K$_2$MgZnSTe$_2$ (Cm, monoclinic), on the lattice of K2ZnCdSTe2; r²SCAN; static ε$_r$ 9.6
AuGeAs (R3m); PBEsol (remark: doubtful); static ε$_r$ 15.0
calcium orthogermanate (Pbam, orthorhombic); PBEsol; static ε$_r$ 24.0
InSbO$_3$ (R3m, rhombohedral), at 3 GPa; r²SCAN; static ε$_r$ 9.3
K$_6$OPo$_2$ (P$\bar{3}$m1, trigonal); PBEsol (remark: doubtful); static ε$_r$ 9.8
PtBr$_2$ClI (C2/m, monoclinic); r2SCAN+D3(BJ) (remark: doubtful); static ε$_r$ 13.5
RbMgCuSe2 (Cmme); r²SCAN; static ε$_r$ 9.2
LiBaSF (P4/nmm, tetragonal); PBEsol; static ε$_r$ 11.3
Sr$_2$LaYAg$_2$Se$_6$ (Cm, monoclinic), on the lattice of Sr2YLuAg2Se6; PBEsol (remark: doubtful); static ε$_r$ 15.8
PbSc$_2$SnO$_6$ (R3, rhombohedral); PBEsol; static ε$_r$ 23.0
CaB$_2$HfO$_6$ (R$\bar{3}$c, rhombohedral), -1.2% biaxial strain in the (0001) plane; r²SCAN; static ε$_r$ 10.2
LiClF$_2$ (P6$_3$/mmc, hexagonal); PBEsol; static ε$_r$ 16.3
Sn2SeS3 (R-3m), +1.2% biaxial strain in the (0001) plane; r²SCAN (remark: doubtful); static ε$_r$ 13.5
Ca$_3$Ga$_2$O$_6$ (I4/mmm, tetragonal), at 9 GPa; r²SCAN; static ε$_r$ 22.2
RbCsMgBrCl$_3$ (I4mm, tetragonal); r²SCAN; static ε$_r$ 6.4
Ga$_2$TaNbO$_8$ (Cm, monoclinic); r²SCAN; static ε$_r$ 14.2
Mg4ZnS3Se2 (R3m), +1% biaxial strain in the (0001) plane; r²SCAN; static ε$_r$ 7.1
Cs$_2$SrZn$_2$Se$_4$ (C2/m, monoclinic); PBEsol; static ε$_r$ 10.3
YAuO$_2$ (P6$_3$/mmc, hexagonal); LDA+U; static ε$_r$ 11.8
lanthanum fluorosulfide (R$\bar{3}$m, rhombohedral); PBEsol; static ε$_r$ 15.1
Mg$_2$SnSiP$_4$ (I$\bar{4}$, tetragonal); PBEsol; static ε$_r$ 11.8
Lu$_2$ZnTiO$_6$ (R$\bar{3}$, rhombohedral); r²SCAN; static ε$_r$ 33.2
TlCdSbCl$_6$ (P312, trigonal); PBEsol; static ε$_r$ 14.6
LaPbSbO6 (P312), -1% biaxial strain in the (11-20) plane; PBEsol; static ε$_r$ 15.9